CsGaTe2 (C2/c, No. 15) / r2SCAN+rVV10 / elastic shear modulus: 9 GPa / modulus of elasticity: 23 GPa
As2Te2Se (R-3m) / HSE / theoretical lowest direct bandgap: 0.94 eV
(0001)-oriented Nb3O6Ti surface (P6322, No. 182) / r²SCAN (remark: may be polar) / surface energy: 1.8 J/m2
Be6Cu7 (I4/mmm, No. 139) / anisotropic Eliashberg theory in r2SCAN / anisotropic Migdal–Eliashberg critical temperature T_c (r²SCAN, SOC-corrected where applicable): 0.0 K
InS2SbSe (R-3m, No. 166) / r2SCAN+rVV10 / cell volume per atom: 24 Å3/atom
BrCl3In3 (Pm-3m, No. 221) / r2SCAN+rVV10 / bulk elastic modulus: 29 GPa
BaO12Si4V2 (C2/m, No. 12), temperature: 300 / r2SCAN+U (remark: without scattering by spins) / r2SCAN+U Boltzmann-transport lattice thermal conductivity κ_l along the highest-κ direction at 300 K: 7.96 W m⁻¹ K⁻¹ / average lattice thermal conductivity of the isotopically pure crystal at 300 K (BTE, r2SCAN+U): 5.86 W m⁻¹ K⁻¹ / lattice thermal conductivity along the a axis at 300 K from the Boltzmann transport equation with r2SCAN+U: 7.18 W m⁻¹ K⁻¹ / lattice thermal conductivity along the b axis at 300 K (BTE, r2SCAN+U): 7.96 W m⁻¹ K⁻¹ / c-axis lattice thermal conductivity at 300 K from the Boltzmann transport equation with r2SCAN+U: 2.46 W m⁻¹ K⁻¹
Zr2V3Ni (R-3m) / r²SCAN (remark: the magnetic order is undecided) / net magnetization: 0.0 μB/atom
BaGa4Te7 (Pmn21, No. 31) / HSE / theoretical lowest direct bandgap: 1.64 eV / theoretical electronic band gap E_g with SOC included: 1.40 eV
Al4Co3Pt (P4/mmm, No. 123) / r2SCAN, with independent particles / extinction coefficient κ of the film at a wavelength of 193 nm: 2.01 / refractive index n of the film at 193 nm: 2.35 / film thickness required to reach an optical density of 3 at 193 nm: 52 nm
monoclinic O3W (P21/c, No. 14) / HSE06, on the structure from r2SCAN+U, of the electrons alone, at long wavelengths / index of refraction calculated with HSE06: 2.235 / birefringence at the HSE06 level: 0.260; vs experiment: refractive index = 2.5 (single crystal, 298 K, mean of principal indices, modified Chaulnes method), size of the birefringence = 0.42 (single crystal, 298 K, maximum birefringence, modified Chaulnes method)
BiCs3Te3 (P213, No. 198) / r2SCAN+rVV10 / elastic shear modulus: 5 GPa / modulus of elasticity: 12 GPa